| Formula | Symmetry | Case | Theory | Remark | Result |
|---|---|---|---|---|---|
| Zr₂TiS₆ | P-31m, trigonal | - | HSE06 | - | computed band gap 1.34 eV |
| HfMoPtS6 | P3m1 | - | vdW-DF3-opt2 | - | atomic volume 19.3 Å³/atom |
| Cd3SnPbSe5 | R3m | - | r2SCAN | - | density ρ 7.004 g/cc; mean nearest-neighbor separation 2.893 Å; unit cell dimension a 4.144 Å; c-axis lattice parameter 50.60 Å; Pb-site bond length averaged over the 6 nearest neighbours 3.058 Å |
| Sc5MnPd4 | P4/mmm | spins alternating (100) planes | HSE06 | doubtful: it includes the strain energy of another functional's geometry | energy difference ΔE with respect to the ferromagnetically initialised state 149.8 meV per Mn atom |
| Ir₅NiCu₄ | P3m1, trigonal | - | PBEsol | - | density ρ 16.38 g/cc; mean nearest-neighbor separation 2.574 Å; unit cell dimension a 2.656 Å; c-axis lattice parameter 21.15 Å; Ir-site bond length averaged over the 12 nearest neighbours 2.654 Å |
| B2 PdAl | - | - | EAM (force field) | - | atomic volume 16.1 Å³/atom |
| W₂S₃ | P2₁/m, monoclinic | (001) plane strained biaxially by -0.5% | PET-OMat-S (machine-learned potential) | - | atomic volume 16.6 Å³/atom |
| CdPb4S4Se | R3m | - | PBEsol | - | CBM effective mass 0.14 m0 |
| TiNb₃S₄Se₄ | P3m1, trigonal | - | r2SCAN+D3(BJ) | - | electron spin polarization in an energy window around EF -37.10 %; G_VRH 25.62 GPa; isotropic Young's modulus in the Voigt–Reuss–Hill (VRH) scheme 65.26 GPa; C11 162.9 GPa; C12 53.83 GPa; C13 9.71 GPa |
| InGaS2Se | Cmc21 | - | TASK | - | strong-absorption edge at α = 10 × 10⁴ cm⁻¹ 3.520 eV; power reflection coefficient at 589 nm 18.76 %; n at 589 nm 2.528; extinction coefficient k at 589 nm 0.000; n at 193 nm 2.692; extinction coefficient k at 193 nm 1.289 |
| ordered HfIrCoIn₀.₅Ga₀.₅ | I-4, tetragonal | - | r2SCAN | - | DOS near EF (about ±0.4 eV) 0.297 states/eV per atom; electron spin polarization in an energy window around EF 49.89 %; maximum site-projected spin moment 1.352 Bohr magnetons |
| Ba₂GaNbO₆ | P4/mmm, tetragonal | - | HSE06 | - | min. optical phonon freq. at Γ (imag. as negative) -109.5 cm⁻¹ |